DFT results

Formula & Space group & Functional & Remark & Energy of formation [eV/atom] \\
\hline
TiAs2O6F2 & P-3 & r2SCAN+D3(BJ) & - & -2.1 \\
MnAlSn & I4mm & PET-OMat-S (machine-learned potential) & - & 0.0 \\
Al4PN3 & P-43m, #215 & PET-MAD-S 1.6 (machine-learned potential) & - & -1.1 \\
PdC2 & Pa-3, #205 & SCAN & doubtful: it includes the strain energy of another functional's geometry & 1.1 \\
Hf4AlN2Te & P-6m2, #187 & MACE-MPA-0 (machine-learned potential) & - & -1.1 \\
Mg2SeCl2 & P-3m1, #164 & rev-vdW-DF2 & - & -1.7 \\
YIrRh2C & P4/mmm, #123 & HSE06 & doubtful: it includes the strain energy of another functional's geometry & -0.6 \\
FeMn2Pt & P4/mmm, #123 & PBEsol & doubtful & -0.1 \\